When Mn₃GeO₈ [Cmmm, no. 65] is calculated with HSE06, the magnetic moment per atom is 0.0 μB/atom.
When AlSnPO₆ [P312, no. 149] is calculated with HSEsol, the magnetic moment per atom is 0.0 μB/atom.
When Cu₂ZnSnO₄ [C2/m, no. 12] is calculated with HSE06, the magnetic moment per atom is 0.0 μB/atom.
When ZnGa₂ON₂ [P3m1, no. 156] is calculated with HSE06, the magnetic moment per atom is 0.0 μB/atom.
We ran r2SCAN+U on Nb₆V₃O₁₁ [P3̄m1, no. 164] and found that its magnetic moment per atom is 0.0 μB/atom.
We ran r²SCAN on Mg₂GeO₄ [Imma, no. 74] and found that its magnetic moment per atom is 0.0 μB/atom.
We ran optB86b-vdW on Li₂YCu₂Te₄ [P3̄m1, no. 164] and found that its magnetic moment per atom is 0.0 μB/atom.
When Ca₂ThGeMo₂O₁₂ [I4₁/a, no. 88] is calculated with HSE06, the magnetic moment per atom is 0.0 μB/atom.
We ran r²SCAN on m-Co₄Al₁₃ [C2/m, no. 12] and found that its magnetic moment per atom is 0.0 μB/atom.
When SrHfSe₃ [P6₃/mmc, no. 194] is calculated with r2SCAN+rVV10, the magnetic moment per atom is 0.0 μB/atom.
When SiC3 [Pnma] is calculated with r²SCAN, the magnetic moment per atom is 0.0 μB/atom.
When Mg₂IrSn [P6₃/mmc, no. 194] is calculated with r²SCAN, the magnetic moment per atom is 0.0 μB/atom.